Computed values

Hf3Zr3PdSb2 (P31m), neutral Hf vacancy, 27-atom cell, from the pure elements / r2SCAN / E$_f$ 2.4 eV
BiIn$_3$Te (#11), (010) surface plane, 7.1-Å-thick slab / HSE06 (remark: doubtful: it includes the strain energy of another functional's geometry) / surface energy per unit area 0.2 J m⁻²
Bi2Te3 (Pnma), sheet, 1 layer / MACE-MPA-0+D3(BJ) (machine-learned potential) / E$_f$ 0.0 eV per atom
ScGe3 (Cmcm), neutral N interstitial, 32-atom cell / r2SCAN / largest displacement of a host atom 0.135 angstrom
SnAg$_2$SbTe$_4$ (#10), $\mathrm{Pb_{Sb}}$ center, 1-in-4 replacement / r2SCAN (remark: doubtful) / near-Fermi-level density of states (DOS, window half-width ≈ 0.4 eV) 0.309 states/eV per atom
GaCuPdCa (#160), (11$\bar{2}$0) surface plane, 17.1-Å-thick slab / PET-OMAD-S (machine-learned potential) / surface energy per unit area 1.1 J m⁻²
Sr2Ga3 (C2/c), Al substituting for Ga (site 3 of 3), 1 in 18 / PBEsol / energy of substitution 0.5 eV
Zn$_3$Hg$_2$Se$_4$Te (#160), (010) surface plane, 8.4-Å-thick slab / HSE03 (remark: doubtful: it includes the strain energy of another functional's geometry) / surface energy per unit area 0.2 J m⁻²
Ga$_3$In$_3$SeTe$_5$ (#8), neutral $\mathrm{Ga_{In}}$ center (site 1 of 3), 36-atom supercell, elemental reference states / HSE06+D3(BJ) (remark: doubtful: it includes the strain energy of another functional's geometry) / E$_f$ 0.0 eV
Pd$_2$PtY$_3$Mg$_3$ (#157), $\mathrm{Ag_{Mg}}$ center, 1-in-9 replacement / SevenNet-l3i5 (machine-learned potential) / energy of substitution 0.1 eV
InZnGeN$_3$ (#4) / TM / calculated largest eigenvalue gap in the neighborhood of the Fermi level 0.893 eV / calculated energy gap between occupied and unoccupied states 0.893 eV
Ir$_2$TiCaGe (#119), neutral $\mathrm{Ti_{Ca}}$ center, supercell size: 25 atoms / r2SCAN / average outward displacement of the defect's nearest neighbors -0.041 angstrom / largest displacement of a host atom 0.280 angstrom